When the (001) surface of YPS (Pnma) (ending in S over S and Y, from the bulk band edges) is calculated with r2SCAN meta-GGA, the ionization energy is 5.63 eV.
When V_O^0 in rhombohedral Li2Ta4O11 (R-3c, no. 167) (Wyckoff 12c, x = 0, y = 0, z = 0.09, oxygen-rich) is calculated with r2SCAN meta-GGA, the formation energy before relaxation is 5.76 eV and the ΔM_tot is 0.0 μB.
When the (20-1) surface of monoclinic Sr2RhF8 (C2/m, no. 12) (terminated by F over F and Sr) is calculated with r2SCAN meta-GGA, the energy of occupied surface states above the valence band maximum is 0.32 eV and the mean in-plane tensile surface stress is 0.4 N/m.
We ran r2SCAN meta-GGA on the (111) surface of Ba2InIrO6 (Fm-3m) (ending in half a plane of In over BaO3) and found that its surface formation energy is 0.97 J/m2.